Calculated properties

r²SCAN+U gives Tl<sub>2</sub>FeP<sub>2</sub>O<sub>6</sub> in C2/m an electrons per atom (filled shells, Tl 6s) of 1.9, a band centre from the valence band top (filled shells, Tl 6s) of -3.43 eV, an electrons per atom (filled shells, Tl 6p) of 0.6, a band centre from the valence band top (filled shells, Tl 6p) of -4.35 eV, an electrons per atom (filled shells, Fe 3d) of 6.1 and a band centre from the valence band top (filled shells, Fe 3d) of -3.34 eV.
r2SCAN predicts that LaNiRh<sub>2</sub> in R-3m has an electrons per atom (filled shells, La 5d) of 2.3, a band centre from the Fermi level (filled shells, La 5d) of -2.57 eV, an electrons per atom (filled shells, La 4f) of 0.2, a band centre from the Fermi level (filled shells, La 4f) of -1.73 eV, an electrons per atom (filled shells, Ni 3d) of 8.8 and a band centre from the Fermi level (filled shells, Ni 3d) of -1.60 eV.
r2SCAN predicts that TiNiAl<sub>2</sub> in P4/mmm has an electrons per atom (filled shells, Ti 3d) of 3.1, a band centre from the Fermi level (filled shells, Ti 3d) of -1.69 eV, an electrons per atom (filled shells, Ni 3d) of 8.8, a band centre from the Fermi level (filled shells, Ni 3d) of -1.93 eV, an electrons per atom (filled shells, Al 3p) of 2.4 and a band centre from the Fermi level (filled shells, Al 3p) of -3.39 eV.
r2SCAN gives Ba<sub>3</sub>Sr<sub>3</sub>Ag<sub>2</sub>In in P-62m an electrons per atom (filled shells, In 5p) of 3.7 and a band centre from the Fermi level (filled shells, In 5p) of -1.06 eV.
r2SCAN gives Ni2LaSrSb2 in #164 an electrons per atom (filled shells, La 5d) of 2.1, a band centre from the Fermi level (filled shells, La 5d) of -2.30 eV, an electrons per atom (filled shells, La 4f) of 0.2, a band centre from the Fermi level (filled shells, La 4f) of -1.33 eV, an electrons per atom (filled shells, Ni 3d) of 9.0 and a band centre from the Fermi level (filled shells, Ni 3d) of -1.25 eV.
r²SCAN+U predicts that MnCrGeO<sub>6</sub> in P4<sub>2</sub>nm has an electrons per atom (filled shells, Mn 3d) of 4.8, a band centre from the valence band top (filled shells, Mn 3d) of -4.35 eV, an electrons per atom (filled shells, Cr 3d) of 3.9, a band centre from the valence band top (filled shells, Cr 3d) of -3.13 eV, an electrons per atom (filled shells, Ge 4s) of 0.6 and a band centre from the valence band top (filled shells, Ge 4s) of -8.14 eV.
r²SCAN+rVV10 gives Cs2Mg3Te4 in Ibam an electrons per atom (filled shells, Cs 5p) of 6.0, a band centre from the valence band top (filled shells, Cs 5p) of -8.13 eV, an electrons per atom (filled shells, Te 5s) of 1.9, a band centre from the valence band top (filled shells, Te 5s) of -9.81 eV, an electrons per atom (filled shells, Te 5p) of 5.3 and a band centre from the valence band top (filled shells, Te 5p) of -1.20 eV.
r2SCAN gives Sc5Ni4Zn in P4/mmm an electrons per atom (filled shells, Sc 3d) of 2.0, a band centre from the Fermi level (filled shells, Sc 3d) of -2.08 eV, an electrons per atom (filled shells, Ni 3d) of 8.9, a band centre from the Fermi level (filled shells, Ni 3d) of -2.11 eV, an electrons per atom (filled shells, Zn 3d) of 9.9 and a band centre from the Fermi level (filled shells, Zn 3d) of -7.24 eV.
r2SCAN gives FePd<sub>3</sub>Sb<sub>8</sub> in R-3 an electrons per atom (filled shells, Fe 3d) of 6.7, a band centre from the Fermi level (filled shells, Fe 3d) of -2.62 eV, an electrons per atom (filled shells, Pd 4d) of 9.2, a band centre from the Fermi level (filled shells, Pd 4d) of -3.73 eV, an electrons per atom (filled shells, Sb 5s) of 1.7 and a band centre from the Fermi level (filled shells, Sb 5s) of -9.21 eV.
r2SCAN predicts that LaSc<sub>2</sub>Ni<sub>9</sub> in P6<sub>3</sub>/mmc has an electrons per atom (filled shells, La 5d) of 2.7, a band centre from the Fermi level (filled shells, La 5d) of -2.91 eV, an electrons per atom (filled shells, La 4f) of 0.3, a band centre from the Fermi level (filled shells, La 4f) of -1.89 eV, an electrons per atom (filled shells, Sc 3d) of 1.9 and a band centre from the Fermi level (filled shells, Sc 3d) of -2.39 eV.
r²SCAN+U gives Co2(AsO4)Cl in P21/m an electrons per atom (filled shells, O 2p) of 5.1, a band centre from the valence band top (filled shells, O 2p) of -3.11 eV, an electrons per atom (filled shells, Cl 3p) of 5.6 and a band centre from the valence band top (filled shells, Cl 3p) of -2.76 eV.
r²SCAN+rVV10 gives AuBa2Te2F2 in #115 an electrons per atom (filled shells, Te 5p) of 4.8, a band centre from the Fermi level (filled shells, Te 5p) of -1.97 eV, an electrons per atom (filled shells, F 2p) of 5.7 and a band centre from the Fermi level (filled shells, F 2p) of -5.07 eV.
r²SCAN+rVV10 predicts that C15H17AgN2O2S in P-1 has an electrons per atom (filled shells, N 2p) of 3.8, a band centre from the valence band top (filled shells, N 2p) of -4.38 eV, an electrons per atom (filled shells, H 1s) of 0.7, a band centre from the valence band top (filled shells, H 1s) of -5.16 eV, an electrons per atom (filled shells, S 3p) of 1.5 and a band centre from the valence band top (filled shells, S 3p) of -7.29 eV.
r2SCAN gives Pd<sub>2</sub>Pt<sub>2</sub>Cu in Immm an electrons per atom (filled shells, Pd 4d) of 9.3, a band centre from the Fermi level (filled shells, Pd 4d) of -2.75 eV, an electrons per atom (filled shells, Pt 5d) of 9.0, a band centre from the Fermi level (filled shells, Pt 5d) of -3.08 eV, an electrons per atom (filled shells, Cu 3d) of 9.7 and a band centre from the Fermi level (filled shells, Cu 3d) of -2.19 eV.
r2SCAN predicts that Cs<sub>3</sub>TlTe<sub>2</sub>O<sub>8</sub> in P-3m1 has an electrons per atom (filled shells, Cs 5p) of 5.9, a band centre from the valence band top (filled shells, Cs 5p) of -6.22 eV, an electrons per atom (filled shells, Tl 6s) of 1.8, a band centre from the valence band top (filled shells, Tl 6s) of -2.12 eV, an electrons per atom (filled shells, Tl 6p) of 0.5 and a band centre from the valence band top (filled shells, Tl 6p) of -3.61 eV.
r2SCAN predicts that K(HF)(H2PO4) in P21/c has an electrons per atom (filled shells, K 3p) of 6.0, a band centre from the valence band top (filled shells, K 3p) of -10.31 eV, an electrons per atom (filled shells, H 1s) of 0.3, a band centre from the valence band top (filled shells, H 1s) of -6.82 eV, an electrons per atom (filled shells, P 3p) of 1.1 and a band centre from the valence band top (filled shells, P 3p) of -4.85 eV.
r2SCAN gives Sr2MgMoO6 in P21/c an electrons per atom (filled shells, Mo 4d) of 3.3, a band centre from the valence band top (filled shells, Mo 4d) of -4.20 eV, an electrons per atom (filled shells, O 2p) of 5.1 and a band centre from the valence band top (filled shells, O 2p) of -2.00 eV.
r²SCAN+rVV10 gives VS<sub>2</sub>Br<sub>2</sub> in P-1 an electrons per atom (filled shells, V 3d) of 3.7, a band centre from the valence band top (filled shells, V 3d) of -1.92 eV, an electrons per atom (filled shells, S 3p) of 4.1, an electrons per atom (filled shells, Br 4p) of 5.4 and a band centre from the valence band top (filled shells, Br 4p) of -2.45 eV.
r²SCAN+rVV10 predicts that Cs<sub>6</sub>HI<sub>3</sub>Cl<sub>2</sub> in C2/m has an electrons per atom (filled shells, Cs 5p) of 6.0, a band centre from the valence band top (filled shells, Cs 5p) of -7.99 eV, an electrons per atom (filled shells, H 1s) of 1.6, a band centre from the valence band top (filled shells, H 1s) of -0.03 eV, an electrons per atom (filled shells, I 5p) of 5.7 and a band centre from the valence band top (filled shells, I 5p) of -1.44 eV.
r2SCAN predicts that Hf3RhPd2Ga3 in P-6 has an electrons per atom (filled shells, Ga 4s) of 1.1, a band centre from the Fermi level (filled shells, Ga 4s) of -7.08 eV, an electrons per atom (filled shells, Ga 4p) of 2.4 and a band centre from the Fermi level (filled shells, Ga 4p) of -3.09 eV.
r2SCAN gives La<sub>6</sub>Ga<sub>11</sub>NbO<sub>28</sub> in C2 an electrons per atom (filled shells, La 5d) of 1.1, a band centre from the valence band top (filled shells, La 5d) of -2.25 eV, an electrons per atom (filled shells, La 4f) of 0.2, a band centre from the valence band top (filled shells, La 4f) of -1.45 eV, an electrons per atom (filled shells, Ga 4s) of 0.5 and a band centre from the valence band top (filled shells, Ga 4s) of -5.08 eV.
r2SCAN predicts that La2Rh4InSb3 in P-4m2 has an electrons per atom (filled shells, Sb 5p) of 3.3 and a band centre from the Fermi level (filled shells, Sb 5p) of -3.80 eV.
r2SCAN gives CaYCuGa in F-43m an electrons per atom (filled shells, Ga 4p) of 2.9 and a band centre from the Fermi level (filled shells, Ga 4p) of -1.47 eV.
r²SCAN+rVV10 predicts that La<sub>4</sub>SnBiTe<sub>2</sub> in P2/m has an electrons per atom (filled shells, Te 5s) of 1.6, a band centre from the Fermi level (filled shells, Te 5s) of -11.96 eV, an electrons per atom (filled shells, Te 5p) of 4.5 and a band centre from the Fermi level (filled shells, Te 5p) of -3.72 eV.
r2SCAN predicts that Fe<sub>5</sub>Rh<sub>3</sub> in Cmmm has an electrons per atom (filled shells, Fe 3d) of 6.5, a band centre from the Fermi level (filled shells, Fe 3d) of -3.44 eV, an electrons per atom (filled shells, Rh 4d) of 8.4 and a band centre from the Fermi level (filled shells, Rh 4d) of -3.33 eV.
r2SCAN gives Co<sub>2</sub>Pt in I4<sub>1</sub>/amd an electrons per atom (filled shells, Co 3d) of 7.7, a band centre from the Fermi level (filled shells, Co 3d) of -2.80 eV, an electrons per atom (filled shells, Pt 5d) of 9.0 and a band centre from the Fermi level (filled shells, Pt 5d) of -3.88 eV.
r2SCAN gives La2RhPd in P21/m an electrons per atom (filled shells, La 5d) of 2.1, a band centre from the Fermi level (filled shells, La 5d) of -2.26 eV, an electrons per atom (filled shells, La 4f) of 0.2, a band centre from the Fermi level (filled shells, La 4f) of -2.10 eV, an electrons per atom (filled shells, Rh 4d) of 8.4 and a band centre from the Fermi level (filled shells, Rh 4d) of -2.31 eV.
r2SCAN predicts that KBaYSi2O7 in P21/c has an electrons per atom (filled shells, Si 3p) of 0.9, a band centre from the valence band top (filled shells, Si 3p) of -3.55 eV, an electrons per atom (filled shells, O 2p) of 5.2 and a band centre from the valence band top (filled shells, O 2p) of -1.92 eV.
r2SCAN gives LiAgPd2F8 in Cmmm an electrons per atom (filled shells, Ag 4d) of 9.7, a band centre from the valence band top (filled shells, Ag 4d) of -1.31 eV, an electrons per atom (filled shells, Pd 4d) of 8.0, a band centre from the valence band top (filled shells, Pd 4d) of -3.31 eV, an electrons per atom (filled shells, F 2p) of 5.6 and a band centre from the valence band top (filled shells, F 2p) of -4.58 eV.
r2SCAN gives Zr<sub>4</sub>NiC<sub>3</sub> in P6<sub>3</sub>/mmc an electrons per atom (filled shells, Zr 4d) of 2.9, an electrons per atom (filled shells, Ni 3d) of 8.9, a band centre from the Fermi level (filled shells, Ni 3d) of -1.88 eV, an electrons per atom (filled shells, C 2p) of 3.3 and a band centre from the Fermi level (filled shells, C 2p) of -2.86 eV.
r2SCAN gives Ba<sub>3</sub>Ag<sub>5</sub> in Cmcm an electrons per atom (filled shells, Ba 5p) of 6.0, a band centre from the Fermi level (filled shells, Ba 5p) of -14.29 eV, an electrons per atom (filled shells, Ag 4d) of 9.9 and a band centre from the Fermi level (filled shells, Ag 4d) of -4.90 eV.
r²SCAN+rVV10 gives Ca7SeBr12 in R-3 an electrons per atom (filled shells, Se 4p) of 5.4, a band centre from the valence band top (filled shells, Se 4p) of -0.48 eV, an electrons per atom (filled shells, Br 4p) of 5.7 and a band centre from the valence band top (filled shells, Br 4p) of -1.31 eV.